{"formula": "an O vacancy with added NH near the interface of orthorhombic HfO2(100) on amorphous SiO2", "case": "0.7 Å into the orthorhombic HfO2 from interface 1", "xc": "HISS", "remark": "one site in one model; a metastable level in HSE06; the passivant doesn't stay bonded at the defect; includes a wider rearrangement of the stack; its depth differs with its charge; the same calculation in HSE06 missed its lab check", "(+6/+5) charge transition level above the VBM of orthorhombic HfO₂ [eV]": 2.36, "(+5/+4) charge transition level above the VBM of orthorhombic HfO₂ [eV]": 2.05}